Computed values

Calculations on the reaction Ni(tmeda)Cl2* → NiCl2* + tmeda* on Ni/Si-terminated NiSi(111) precovered with 2.6 N(CH3)2 per nm² (1.54 nm² cell, tmeda: tetramethylethylenediamine) with rev-vdW-DF2 (remark: this method missed its lab check on clean surfaces' barriers; an adsorbed state may be short-lived; the path may rise further; only an estimate, as no saddle converged) yield an intrinsic activation energy of the surface step, from the adsorbed reactant of 0.12 eV.
With r2SCAN+rVV10//rev-vdW-DF2, we obtain for the reaction Ti(N(CH3)2)4* → Ti(CH3NCH2)(N(CH3)2)3* + H* on Si-terminated C54-TiSi2(111) precovered with 8.8 Cl per nm² (lateral cell area: 1.82 nm²) (remark: the same calculation in rev-vdW-DF2 missed its lab check on clean surfaces' barriers; the surface itself rearranges; an adsorbed state may be short-lived; only a state on top of the layer, and a chemisorbed one may have been missed; the layer has a lower arrangement that the search missed; the layer rearranges into a higher form than its reference, and a lower one may exist; may include a further rebuilding of the surface) an intrinsic activation energy of the surface step, from the adsorbed reactant of 1.29 eV.